When rhombohedral VNbC₂ [R3̄m, #166] is calculated with MS2, the density of states within about 0.2 eV of the Fermi level is 0.429 states/eV per atom and the mean Fermi velocity is 4.955 10⁵ m/s. We ran r2SCAN on AlGa3N2Sb2 [P3m1] and found that its density of states within about 0.2 eV of the Fermi level is 0.191 states/eV per atom.